DFT results

substitutional Mn on the W site with an adjacent H adatom in freestanding single-layer 2H-WSe2 was studied in dielectric-dependent range-separated hybrid r2SCAN (remark: the same atoms are lower as another defect; such values missed their lab check), where its (+/0) donor level above the valence band equals 0.72 eV, its (+/0) donor level below the conduction band equals 1.86 eV, its charge-state transition energy E(+1/0) on the absolute vacuum scale equals -5.05 eV, its (0/-) acceptor level above the valence band equals 1.58 eV, its (0/-) acceptor level below the conduction band equals 1.00 eV and its charge-state transition energy E(0/-1) on the absolute vacuum scale equals -4.19 eV.

TiN (titanium mononitride) in Fm-3m (in shear on (110) along [001], other stresses relaxed) was studied in r²SCAN, where its minimum eigenvalue of the acoustic tensor at 21% shear strain equals 103.6 GPa and its minimum eigenvalue of the acoustic tensor at 28% shear strain equals 47.5 GPa.

gaseous Ir(PMe3) (name: (trimethylphosphine)iridium) was studied in PBE0-D3(BJ)//ωB97X-D3(BJ) (remark: not checked against measurements; a ground state's spin is unsure; more diffuse functions might bind the anion more; the ion is at best metastable), where its adiabatic electron affinity (EA_a) equals 0.07 eV and its vertical detachment energy (VDE) of the anion equals 0.13 eV.

Within B2GP-PLYP-D3(BJ)//ωB97X-D3(BJ), gas-phase negative ion formation via e⁻ + AlF3(C2H4) → AlF2(C2H4) + F⁻ (remark: not checked against measurements) is found to have a thermochemical threshold at 0 K of 2.89 eV.

Within r2SCAN+rVV10, the P21/c monoclinic phase of ZrO2 with Al dopants on 9.38% of cation sites and V co-dopants on 9.38% (stress-free, one quasi-random Zr26Al3V3O64 cell) is found to have an effective CN of Al of 5.1, an average bond distance of Al to its bonded neighbors of 1.893 Å, an effective CN of Zr of 6.3, an average bond distance of Zr to its bonded neighbors of 2.121 Å, an effective CN of V of 4.4 and an average bond distance of V to its bonded neighbors of 1.800 Å.

substitutional Au on the Se site in freestanding 1T-PtSe2 monolayer was studied in dielectric-dependent range-separated hybrid r2SCAN, where its maximum stable defect charge q_max equals 1 e and its most negative thermodynamically stable charge equals -1 e.

the Cl⁻ + SiCl2I⁺ ion-pair channel of gas-phase SiCl3I under electron impact was studied in ωB97M-V//ωB97X-D3(BJ) (remark: not checked against measurements), where its thermochemical threshold at 0 K equals 8.55 eV.

polar orthorhombic (Pca21) HfO2 with Tb on 12.5% of the cation sites and compensating vacancies on 3.12% of the O sites (stress-free, one quasi-random Hf28Tb4O62 cell) was studied in r²SCAN (remark: not checked against measurements), where its arithmetic mean of the Voigt and Reuss bulk moduli equals 204 GPa and its Hill shear modulus, G_H equals 92 GPa.

F on O's site in alpha-quartz GeO2 in P3121 (charge 0, spin 1/2, about C1 symmetry, nucleus: O with 2 Ge at 1.73 to 1.74 Å, 4.14 Å from the atom with the most spin) was studied in r2SCAN on HSE06 geometries (remark: this charge is never the stable one; in a test radical the isotropic part was over 25% off the all-electron value), where its Fermi contact hyperfine coupling a_iso of ¹⁷O equals -5.60 MHz and its uniaxial hyperfine constant b of the oxygen-17 nucleus (A∥ = a + 2b) equals -1.32 MHz.

the gas-phase dissociation PFBr2 → PBr2 + F was studied in ωB97M-V//ωB97X-D3(BJ) (remark: not checked against measurements), where its energy required to break the bond at T = 0 K equals 4.95 eV.

Within HSE06, the N_O defect in amorphous InGaZnO4 with a low mass density of 5.24 g cm⁻³ (at an O site originally bonded to Zn at 1.99 Å, Zn at 2.00 Å, In at 2.05 Å, In at 2.16 Å) (remark: a learned potential made the glass; not checked against measurements, and a related check on crystals missed; the RPA puts such levels lower in energy; one site in one model) is found to have a (+/-) transition level below the conduction band of 0.92 eV.

the gas-phase protolysis Si(CH3)3(N(CH3)2) + CH3OH → Si(CH3)2(N(CH3)2)(OCH3) + CH4 was studied in ωB97M-V//ωB97X-D3(BJ) (remark: this method missed its lab check on activation energies), where its enthalpy of the singlet transition state relative to the separated reactants at 298 K equals 172.0 kJ/mol.

Si dissolved in WN (tungsten mononitride) in Pm-3m (rich limits set by the pure elements or spontaneous vacancies, ignoring other compounds) was studied in PBEsol on r2SCAN geometries (remark: not checked against measurements; this route is in doubt), where its equilibrium interstitial diffusion activation energy Q in the W-rich limit, measured from its lowest-energy site equals 6.93 eV and its equilibrium interstitial diffusion activation energy Q in the N-rich limit, measured from its lowest-energy site equals 6.93 eV.

the aqueous cleavage of the Si-N bond of Si(NH2)-NH at a corner of the cage Si4(NH)6, whose other corners bear H (a cluster model of silicon nitride) by water (3 further explicit waters, in pure water, associative path) was studied in PBE0-D3(BJ)/SMD//B3LYP-D4 (remark: this method missed its lab check; the change with temperature is unreliable; ωB97M-V's Si-N barriers are far below those from measured etch rates), where its log10 of the per-bond transition state theory rate in s⁻¹ at 80 °C in pure H2O equals 0.6 and its log10 of the per-bond transition state theory rate in s⁻¹ at 160 °C in pure H2O equals 1.3.

Within transition-state theory on optB88-vdW//r2SCAN+rVV10, RuO4 adsorbed on a full inhibitor layer of diethyl sulfide (bound by Et2S → C4H9S* + ½ H2; 2.7 per nm²) on Cu(111) (clean surface) (1.48 nm² cell, gas at 10 Pa) (remark: not checked against measurements; the inhibitors move aside, over an unknown barrier; with estimated vibrations) is found to have a log10 θ_eq of the intact molecule at 250 °C, neglecting reactions of 0.0.

The reaction PH3(g) + Cl* → PH2* + HCl(g) (exchange with a surface group; the two bonds swap partners) at a surface Ge atom on Cl-covered Ge(111) (1.25 nm² cell) was studied in rev-vdW-DF2//r2SCAN+rVV10 (remark: not checked against measurements), where its precursor-state adsorption energy before reaction (negative = bound) equals -0.11 eV, its net reaction energy including product desorption, from separated reactants to separated products equals 0.09 eV, its reaction energy to the adsorbed product state, referenced to the separated reactants, before desorption equals -0.06 eV and its E_des of the gaseous product equals 0.16 eV.

gaseous CoMe(CO) (name: carbonyl(methyl)cobalt) was studied in B2GP-PLYP-D3(BJ)//ωB97X-D3(BJ) (remark: not checked against measurements; the double hybrid and the other functionals disagree), where its adiabatic electron affinity (EA_a) equals 0.33 eV and its vertical detachment energy (VDE) of the anion equals 0.46 eV.

Within scalar-relativistic r2SCAN, the isolated neutral P–Pt diatomic system (lowest electronic state found, classical scattering by the repulsive part of the potential, P striking Pt at rest, by laboratory energy) (remark: not checked against measurements) is found to have a S_n(E = 116 eV) of 108 eV Å², a S_n(E = 348 eV) of 207 eV Å², a S_n(E = 1159 eV) of 370 eV Å² and a S_n(E = 3476 eV) of 566 eV Å².

Within HISS, Hg on Si's site in α-quartz SiO2 in P3221 (net spin 1 μB at charge -1 and 0 μB at charge -2, in a metastable form at charge -1) (remark: one vibration describes it poorly; such barriers missed their lab check, and real ones can be far lower) is found to have an E_b (Marcus), hole capture, q = -2 of 1.98 eV.

a bilayer of α-In2Se3-type In2S3 (fourfold side down) on α-In2Se3-type In2S3 (fourfold side up) in AcBbA BaAcB stacking (sites lettered from the bottom, anions in capitals) was studied in optB86b-vdW (remark: not checked against measurements; a layer's own planes slip at some shifts, so it may keep its form only by symmetry), where its interlayer C-mode frequency (rigid-layer approximation) equals 13.9 cm⁻¹ and its wavenumber of the rigid-layer breathing mode equals 26.3 cm⁻¹.

Within optB88-vdW//rev-vdW-DF2, the reaction NH* + O* → OH* + N* on Si-terminated C49-TiSi2(021) (axes a < c < b) (remark: not checked against measurements) is found to have an energy change of the surface reaction, each species adsorbed on its own of 0.40 eV.

the Si adatom on the Si-terminated (100) surface of MnP-type PdSi (ideal cut) was studied in RPBE + transition-state theory with r2SCAN vibrations (remark: the same calculation in r2SCAN missed its lab check on pure metals' adatoms; a lower path may exist; another, rearranged cut of this plane is lower; this ideal face wouldn't be stable in equilibrium), where its log10 D of the defect itself, not weighted by its concentration, in cm²/s at 300 °C across [010] equals -6.7.

Within rev-vdW-DF2 on r2SCAN+rVV10 geometries, the reaction Si-O + H2 → Si-H + H-O of one molecule with one Si-O bond in OSG (SiCOH) with one methyl group per three Si atoms (modeled as Si30C10O55H30) (at one 1.61 Å bond picked as typical, with the attacked Si bonded to 4 O, and the leaving O to 2 Si at an angle of 132° to the bond) (remark: not checked against measurements; the glass is a bond-switching model) is found to have a pre-reaction complex (PRC) formation energy from the free gas molecule and the empty glass host of -0.10 eV.

Within RPBE//rev-vdW-DF2, the dissociation of adsorbed EtCp into cyclo[C(CHCH3)CHCHCHCH]* and H* on the Ru(0001) surface (remark: not checked against measurements) is found to have an energy change of the surface reaction, each species adsorbed on its own of -0.48 eV.

CHCHC* → CCHC* + H* on Rh(111) precovered with 4.0 C/nm² (1.01 nm² cell) was studied in optB88-vdW//rev-vdW-DF2 (remark: not checked against measurements; the layer rearranges into a higher form than its reference, and a lower one may exist), where its energy change of the surface reaction, each species adsorbed on its own equals 0.37 eV.

Randomly distributed Al_Ni substitutional defects in NiAl3 in Pnma (6.2 per 100 lattice sites, or 25% of the Ni sites) was studied in PBEsol (remark: many defects may have changed form on relaxing; a cell changed shape, which a film might not allow), where its DOS at E_F equals 0.30 states/(eV atom).

a freestanding (110)-oriented monoclinic HfO2 (P21/c) thin film with a thickness of 8 cation layers (bare) was studied in PBEsol on r2SCAN+rVV10 geometries (remark: not checked against measurements), where its γ_surf (mean of both faces) equals 1.53 J/m², its energy difference E − E_m (m: bulk monoclinic P21/c phase) equals 452.1 meV per cation and its unsigned vacuum potential jump ΔV_vac between opposite faces equals 0.00 eV.

Within r2SCAN with semicore states, a Ga atom (bonded to 4 O at 1.83 to 1.90 Å) (the higher in coupling of 2 such) in non-crystalline In–Ga–Zn oxide with [In]:[Ga]:[Zn] = 3:1:2 (defect-free, quenched sample 7) (remark: such values missed their lab check; a learned potential made the glass) is found to have a C_Q(⁷¹Ga) of 20.4 MHz.

TaF3 adsorbed on Al-terminated Al3Ta(110) was studied in detailed balance with unit sticking on RPBE//rev-vdW-DF2 (remark: the same calculation in rev-vdW-DF2 missed its lab check on binding energies), where its log10 of the rate constant for desorption in s⁻¹ at 200 °C equals -7.2, its log10 of the rate constant for desorption in s⁻¹ at 300 °C equals -2.9 and its log10 of the rate constant for desorption in s⁻¹ at 400 °C equals 0.1.

[SiF3(OH)3]²⁻(aq) (octahedral, singlet) was studied in B3LYP-D4/C-PCM with no outer waters, where its highest harmonic vibrational frequency equals 3836 cm⁻¹.

Interstitial Si in B4C in Cm was studied in HSE06 (remark: the guest may have taken a host atom's site), where its closest silicon–boron distance, charge state 0 equals 1.86 Å and its closest silicon–boron distance, charge state -2 equals 1.84 Å.

Within HSE06-D3(BJ)//r2SCAN+rVV10, the reaction PH2* + H* → PH* + H2(g) (elimination from an adsorbed fragment; the group's H leaves with the other site's H, and its P atom bonds to that site) at two neighbouring atoms of a step's edge (Si-PH2 and Si-H) on 2×1-reconstructed Si(001) with unrebonded SB steps, otherwise H-terminated (4.73 nm² cell) (remark: not checked against measurements) is found to have an activation energy of 2.35 eV and a reverse reaction barrier relative to the adsorbed product state of 1.19 eV.